Simulation summary

crystal, space group, case, method, remark, electron band mass [m0]
ScYAl2N4, P-42m, -, rVV10, -, 0.42
C2SiN4, I-42d, -, PBEsol, -, 0.51
Hf3TiS8, P2/m, -, PBE+D3(BJ), doubtful, 0.59
Sr2HfSnO6, I4/m, pressurized to 6 GPa, r2SCAN, -, 0.40
InNO4, P3221, -2% uniaxial strain along [11-20], PBE, -, 0.33
InScN2, P3m1, -, PBEsol, -, 0.20
MoSSe, P-6m2, +2.25% shear strain between [11-20] and [1-100], PBE+rVV10L, -, 0.63
TlInSeTe, Ima2, -, PBEsol, doubtful: the gap is so narrow that the bands may be inverted, 0.40